- Sb₃Se₄ (R3̄m, rhombohedral), sheet, 2-layer stack: LDA DOS near EF (about ±0.2 eV) 0.368 states/eV per atom
- (311)-oriented Ir₃Cr surface (Pm3̄m, cubic), t_film = 6.8 Å: r2SCAN DOS near EF (about ±0.2 eV) 0.919 states/eV per atom, spin polarization around the Fermi energy 27.43 %, maximum site-projected spin moment 3.279 μB